1. B1 zirconium(III) nitride: vdW-DF (remark: without LO-TO splitting) highest-frequency Γ mode without LO–TO splitting 458 1/cm
2. hexagonal Ti4Ni3 [P6/mmm, No. 191]: MACE-MPA-0 (machine-learned potential) (remark: without LO-TO splitting) highest-frequency Γ mode without LO–TO splitting 337 1/cm
3. orthorhombic In5AuSb6 [C222, No. 21]: PET-MAD-S 1.6 (machine-learned potential) (remark: without LO-TO splitting) highest-frequency Γ mode without LO–TO splitting 174 1/cm
4. rhombohedral Sr2IrGe [R3m, No. 160]: HSE (remark: without LO-TO splitting) highest-frequency Γ mode without LO–TO splitting 213 1/cm
5. orthorhombic Ga2BN3 [Imm2, No. 44], pressure: 5 GPa: GAM (remark: without LO-TO splitting) highest-frequency Γ mode without LO–TO splitting 884 1/cm
6. TiRuPd2Si5 [P3m1]: PET-OMat-S (machine-learned potential) (remark: without LO-TO splitting) highest-frequency Γ mode without LO–TO splitting 315 1/cm
7. tetragonal CoIn2Ni9 [P4/mmm, No. 123]: MACE-MPA-0 (machine-learned potential) (remark: without LO-TO splitting) highest-frequency Γ mode without LO–TO splitting 251 1/cm
8. cubic TiMnRhGe [F-43m, No. 216]: DFT-LDA (remark: without LO-TO splitting) highest-frequency Γ mode without LO–TO splitting 268 1/cm
9. hexagonal RbBeSb [P63/mmc, No. 194]: PBEsol+D3 (remark: without LO-TO splitting) highest-frequency Γ mode without LO–TO splitting 502 1/cm
10. orthorhombic Pt4NiAl2Ge3 [Amm2, No. 38]: GGA-PBEsol (remark: without LO-TO splitting) highest-frequency Γ mode without LO–TO splitting 343 1/cm
11. tetragonal Sr2Sc2O5 [P4/mmm, No. 123]: SevenNet-l3i5+D3(BJ) (machine-learned potential) (remark: without LO-TO splitting) highest-frequency Γ mode without LO–TO splitting 736 1/cm
12. tetragonal Tl2CdPbS4 [I-42m, No. 121]: GGA-PBEsol (remark: without LO-TO splitting) highest-frequency Γ mode without LO–TO splitting 304 1/cm
13. cubic PuIn2 [Fd-3m, No. 227]: GGA-PBEsol (remark: without LO-TO splitting) highest-frequency Γ mode without LO–TO splitting 220 1/cm
14. tetragonal UCoGa5 [P4/mmm, No. 123], uniaxial strain ∥ [001]: +3%, transverse dimensions constant: PET-OMat-S (machine-learned potential) (remark: without LO-TO splitting) highest-frequency Γ mode without LO–TO splitting 233 1/cm
15. rhombohedral MgInGaSiO6 [R3, No. 146]: MACE-MPA-0 (machine-learned potential) (remark: without LO-TO splitting) highest-frequency Γ mode without LO–TO splitting 695 1/cm
16. monoclinic CdSbSe2Cl [C2/m, No. 12]: MACE-MPA-0 (machine-learned potential) (remark: without LO-TO splitting) highest-frequency Γ mode without LO–TO splitting 206 1/cm
17. orthorhombic Ni2Pd2Sn3 [Amm2, No. 38]: PET-OMat-S (machine-learned potential) (remark: without LO-TO splitting) highest-frequency Γ mode without LO–TO splitting 211 1/cm
18. hexagonal VCu3 [P63/mmc, No. 194]: MACE-MPA-0 (machine-learned potential) (remark: not the ground state; without LO-TO splitting) highest-frequency Γ mode without LO–TO splitting 227 1/cm
19. Ti7Ge4 [R-3m]: MACE-MPA-0 (machine-learned potential) (remark: without LO-TO splitting) highest-frequency Γ mode without LO–TO splitting 287 1/cm
20. rhombohedral Ca2Ni6SnC [R-3m, No. 166]: MACE-MPA-0 (machine-learned potential) (remark: without LO-TO splitting) highest-frequency Γ mode without LO–TO splitting 562 1/cm
21. orthorhombic Ba3PbO4 [Cmmm, No. 65]: GGA-PBEsol (remark: without LO-TO splitting) highest-frequency Γ mode without LO–TO splitting 392 1/cm
22. hexagonal ordered Hg0.5Mg0.5Te [P63mc, No. 186]: GGA-PBEsol (remark: without LO-TO splitting) highest-frequency Γ mode without LO–TO splitting 262 1/cm
23. tetragonal Au2CdGeS4 [I-42m, No. 121]: r²SCAN (remark: without LO-TO splitting) highest-frequency Γ mode without LO–TO splitting 348 1/cm
24. Rb5RhSeO2 [P4/mmm]: GGA-PBEsol (remark: without LO-TO splitting) highest-frequency Γ mode without LO–TO splitting 688 1/cm